Computed values

[RPBE//r2SCAN+rVV10] OH-functionalized amorphous SiO2 at 4.1 OH/nm², etch step (*O)SiF3 + HCOOH(g) → *OH + SiF3(OCHO)(g) (HCOOH breaking the last Si-O back bond; once the site has reacted with 2 HF), Si center with bond distances of 1.56, 1.57 and 1.57 Å to F and 1.60 Å to O before reaction, 1.60 Å bond cleaved, 1.45 nm² simulation cell (remark: not checked against measurements; a better way to the gas may need less; one patch of a glass that a learned potential made; one site of one small amorphous model; the surface is metastable, as it has a lower form): desorption energy of the gas-phase product = -0.25 eV
[HSE06-D3(BJ)//r2SCAN+rVV10 with a ωB97M-V cluster correction] chlorine-covered silicon (001)-2×1 surface containing rebonded SB steps, reaction Si2H6(g) + Cl* → SiH3* + SiH3Cl(g) (exchange with a surface group; the two bonds swap partners) at a surface Si atom that is rebonded to a step, cell cross-section 4.73 nm² parallel to the surface (remark: not checked against measurements; includes a rearrangement after desorption; other bonds change too; the product isn't quite the equation's): E_des of the gaseous product = -1.64 eV